First-principles data

wurtzite GaN [P63mc], Re on Ga's site / r2SCAN with HSE06 band edges / zero phonon line (hole capture at charge +1): 2.11 eV / relaxation energy (hole capture at charge +1): 0.53 eV / mean phonon energy (hole capture at charge +1): 74 meV / lower bound on the Huang Rhys factor (hole capture at charge +1): 7.1 / classical barrier to nonradiative capture (hole capture at charge +1): 1.19 eV / emission width at 300 K (hole capture at charge +1): 0.49 eV
beta-N₄Si₃ [P6₃/m], calcium dopant on a silicon site (Ca_Si) / HSE06 / zero phonon line (electron capture at charge -1): 3.97 eV / relaxation energy (electron capture at charge -1): 1.27 eV / emission peak if radiative (electron capture at charge -1): 2.70 eV / emission width at 300 K (electron capture at charge -1): 0.80 eV
Al₇GaN₈ [Cm], beryllium dopant on a gallium site (Be_Ga), alloy with an ordered atomic arrangement / DD-RSH-CAM (remark: this method missed its lab check on levels) / zero phonon line (electron capture at charge 0): 4.24 eV / relaxation energy (electron capture at charge 0): 1.24 eV / mean phonon energy (electron capture at charge 0): 66 meV / lower bound on the Huang Rhys factor (electron capture at charge 0): 18.9 / classical barrier to nonradiative capture (electron capture at charge 0): 1.81 eV / emission peak if radiative (electron capture at charge 0): 2.99 eV
GaInO₄Zn [R3m], platinum dopant on an indium site (Pt_In) / r2SCAN with HSE06 band edges + a polaron self-interaction correction / zero phonon line (hole capture at charge 0): 2.65 eV / relaxation energy (hole capture at charge 0): 1.27 eV / mean phonon energy (hole capture at charge 0): 48 meV / lower bound on the Huang Rhys factor (hole capture at charge 0): 26.3 / classical barrier to nonradiative capture (hole capture at charge 0): 0.38 eV / emission width at 300 K (hole capture at charge 0): 0.68 eV
α-quartz GeO₂ [P3₁21], interstitial silicon atom (Siᵢ) / r2SCAN with HSE06 band edges (remark: a lower state may be missing; an unsure finite-size correction; a charge may not be stable; the guest may have taken a host atom's site) / zero phonon line (electron capture at charge +3): 3.82 eV / relaxation energy (electron capture at charge +3): 1.01 eV / emission width at 300 K (electron capture at charge +3): 0.63 eV
α-Al₂O₃, interstitial gold atom (Auᵢ) / DD-RSH-CAM (remark: a lower state may be missing; the carriers may be the host's own; the guest may have taken a host atom's site; this method missed its lab check on levels) / zero phonon line (electron capture at charge +2): 5.92 eV / relaxation energy (electron capture at charge +2): 1.75 eV / mean phonon energy (electron capture at charge +2): 75 meV / classical barrier to nonradiative capture (electron capture at charge +2): 2.47 eV / emission peak if radiative (electron capture at charge +2): 4.17 eV / emission width at 300 K (electron capture at charge +2): 0.90 eV
4H-CSi [P6₃mc], barium dopant on a carbon site (Ba_C), Wyckoff 2b site, 4-fold coordinated by Si, mean neighbour distance 1.88 Å / r2SCAN with HSE06 band edges (remark: a charge may not be stable) / zero phonon line (hole capture at charge +1): 1.94 eV / relaxation energy (hole capture at charge +1): 0.23 eV / mean phonon energy (hole capture at charge +1): 78 meV / lower bound on the Huang Rhys factor (hole capture at charge +1): 2.9 / classical barrier to nonradiative capture (hole capture at charge +1): 3.26 eV / emission width at 300 K (hole capture at charge +1): 0.33 eV
Si-I, substitutional erbium impurity (Er_Si) / DD-RSH-CAM (remark: not converged with the cell's size; a charge may not be stable; this method missed its lab check on levels) / zero phonon line (electron capture at charge 0): 0.55 eV / relaxation energy (electron capture at charge 0): 0.26 eV / mean phonon energy (electron capture at charge 0): 24 meV / lower bound on the Huang Rhys factor (electron capture at charge 0): 10.9 / classical barrier to nonradiative capture (electron capture at charge 0): 0.08 eV / emission peak if radiative (electron capture at charge 0): 0.29 eV
CuAu-ordered AlAs₂Ga, tantalum dopant on a gallium site (Ta_Ga), alloy with an ordered atomic arrangement / r2SCAN with HSE06 band edges / zero phonon line (electron capture at charge +1): 1.00 eV / relaxation energy (electron capture at charge +1): 0.12 eV / mean phonon energy (electron capture at charge +1): 34 meV / lower bound on the Huang Rhys factor (electron capture at charge +1): 3.5 / classical barrier to nonradiative capture (electron capture at charge +1): 1.61 eV / emission width at 300 K (electron capture at charge +1): 0.20 eV
rutile O₂Ti, tin dopant on a titanium site (Sn_Ti) / HSE06 (remark: not converged with the cell's size; a charge may not be stable) / zero phonon line (electron capture at charge +1): 3.24 eV / relaxation energy (electron capture at charge +1): 1.25 eV / mean phonon energy (electron capture at charge +1): 58 meV / lower bound on the Huang Rhys factor (electron capture at charge +1): 21.3 / classical barrier to nonradiative capture (electron capture at charge +1): 0.80 eV / emission peak if radiative (electron capture at charge +1): 2.00 eV
tetragonal PbTiO3 [P4mm], interstitial Si / DD-RSH-CAM (remark: a lower state may be missing; this method missed its lab check on levels) / zero phonon line (hole capture at charge +3): 2.53 eV / relaxation energy (hole capture at charge +3): 1.01 eV / mean phonon energy (hole capture at charge +3): 56 meV / lower bound on the Huang Rhys factor (hole capture at charge +3): 18.2 / classical barrier to nonradiative capture (hole capture at charge +3): 0.56 eV / emission peak if radiative (hole capture at charge +3): 1.51 eV
zinc-blende InP, silver dopant on an indium site (Ag_In) / HSE06 / zero phonon line (electron capture at charge -1): 0.68 eV / relaxation energy (electron capture at charge -1): 0.14 eV / mean phonon energy (electron capture at charge -1): 26 meV / lower bound on the Huang Rhys factor (electron capture at charge -1): 5.4 / classical barrier to nonradiative capture (electron capture at charge -1): 0.51 eV / emission peak if radiative (electron capture at charge -1): 0.54 eV
h-BN, interstitial phosphorus atom (Pᵢ) / HSE06 (remark: a lower state may be missing; this method missed its lab check on levels) / zero phonon line (hole capture at charge -1): 2.79 eV / relaxation energy (hole capture at charge -1): 0.70 eV / mean phonon energy (hole capture at charge -1): 101 meV / lower bound on the Huang Rhys factor (hole capture at charge -1): 7.0 / classical barrier to nonradiative capture (hole capture at charge -1): 1.55 eV / emission peak if radiative (hole capture at charge -1): 2.09 eV
quartz (O₂Si) [P3₂21], interstitial gold atom (Auᵢ) / r2SCAN with HSE06 band edges (remark: a lower state may be missing) / zero phonon line (hole capture at charge -1): 4.90 eV / relaxation energy (hole capture at charge -1): 1.05 eV / mean phonon energy (hole capture at charge -1): 74 meV / lower bound on the Huang Rhys factor (hole capture at charge -1): 14.2 / classical barrier to nonradiative capture (hole capture at charge -1): 3.54 eV / emission width at 300 K (hole capture at charge -1): 0.69 eV
2H-MoS2 [P63/mmc], Cl on S's site / HSE06 (remark: this method missed its lab check on levels) / zero phonon line (hole capture at charge 0): 0.83 eV / relaxation energy (hole capture at charge 0): 0.29 eV / mean phonon energy (hole capture at charge 0): 28 meV / lower bound on the Huang Rhys factor (hole capture at charge 0): 10.2 / classical barrier to nonradiative capture (hole capture at charge 0): 0.25 eV / emission peak if radiative (hole capture at charge 0): 0.54 eV
A-La₂O₃, niobium dopant on a lanthanum site (Nb_La) / HSE06 / zero phonon line (hole capture at charge +1): 3.81 eV / relaxation energy (hole capture at charge +1): 1.26 eV / mean phonon energy (hole capture at charge +1): 60 meV / lower bound on the Huang Rhys factor (hole capture at charge +1): 21.0 / classical barrier to nonradiative capture (hole capture at charge +1): 1.29 eV / emission peak if radiative (hole capture at charge +1): 2.55 eV
orthorhombic Sb₂Se₃, boron dopant on an antimony site (B_Sb), Wyckoff position 4c, coordinated by 6 Se at an average distance of 2.95 Å / r2SCAN+rVV10 with HSE06 band edges (remark: a lower state may be missing) / zero phonon line (hole capture at charge -2): 0.86 eV / relaxation energy (hole capture at charge -2): 0.52 eV / mean phonon energy (hole capture at charge -2): 8 meV / lower bound on the Huang Rhys factor (hole capture at charge -2): 65.9 / classical barrier to nonradiative capture (hole capture at charge -2): 0.05 eV
tausonite (O₃SrTi), copper dopant on a titanium site (Cu_Ti) / HSE06 (remark: this method missed its lab check on levels) / zero phonon line (electron capture at charge -1): 2.17 eV / relaxation energy (electron capture at charge -1): 0.98 eV / mean phonon energy (electron capture at charge -1): 85 meV / lower bound on the Huang Rhys factor (electron capture at charge -1): 11.5 / classical barrier to nonradiative capture (electron capture at charge -1): 0.36 eV / emission peak if radiative (electron capture at charge -1): 1.19 eV
zinc-blende AlP, molybdenum dopant on an aluminum site (Mo_Al) / HSE06 / zero phonon line (hole capture at charge 0): 1.46 eV / relaxation energy (hole capture at charge 0): 0.26 eV / mean phonon energy (hole capture at charge 0): 41 meV / lower bound on the Huang Rhys factor (hole capture at charge 0): 6.2 / classical barrier to nonradiative capture (hole capture at charge 0): 1.40 eV / emission peak if radiative (hole capture at charge 0): 1.20 eV
2H-Se₂W, aluminum dopant on a tungsten site (Al_W) / DD-RSH-CAM (remark: this method missed its lab check on levels) / zero phonon line (electron capture at charge 0): 0.97 eV / relaxation energy (electron capture at charge 0): 0.06 eV / emission peak if radiative (electron capture at charge 0): 0.91 eV / emission width at 300 K (electron capture at charge 0): 0.13 eV
HfO₄Zr [P2₁], copper dopant on a hafnium site (Cu_Hf), alloy with an ordered atomic arrangement / r2SCAN with HSE06 band edges (remark: this method missed its lab check on levels) / zero phonon line (electron capture at charge -1): 3.79 eV / relaxation energy (electron capture at charge -1): 0.74 eV / mean phonon energy (electron capture at charge -1): 62 meV / lower bound on the Huang Rhys factor (electron capture at charge -1): 12.1 / classical barrier to nonradiative capture (electron capture at charge -1): 3.12 eV / emission width at 300 K (electron capture at charge -1): 0.55 eV
wurtzite CdS [P63mc], P on Cd's site / r2SCAN+rVV10 with HSE06 band edges (remark: an unsure finite-size correction) / zero phonon line (electron capture at charge +3): 1.32 eV / relaxation energy (electron capture at charge +3): 0.71 eV / mean phonon energy (electron capture at charge +3): 25 meV / lower bound on the Huang Rhys factor (electron capture at charge +3): 28.5 / classical barrier to nonradiative capture (electron capture at charge +3): 0.13 eV / emission width at 300 K (electron capture at charge +3): 0.47 eV
m-O₂Zr, cerium dopant on a zirconium site (Ce_Zr) / r2SCAN with HSE06 band edges (remark: not checked against measurements) / zero phonon line (hole capture at charge -1): 3.77 eV / relaxation energy (hole capture at charge -1): 0.82 eV / mean phonon energy (hole capture at charge -1): 78 meV / lower bound on the Huang Rhys factor (hole capture at charge -1): 10.5 / classical barrier to nonradiative capture (hole capture at charge -1): 2.66 eV / emission width at 300 K (hole capture at charge -1): 0.62 eV
monoclinic HfO2 [P21/c], interstitial Cu / HSE06 (remark: a lower state may be missing; this method missed its lab check on levels) / zero phonon line (electron capture at charge +2): 3.24 eV / relaxation energy (electron capture at charge +2): 1.51 eV / mean phonon energy (electron capture at charge +2): 62 meV / classical barrier to nonradiative capture (electron capture at charge +2): 0.50 eV / emission peak if radiative (electron capture at charge +2): 1.73 eV / emission width at 300 K (electron capture at charge +2): 0.79 eV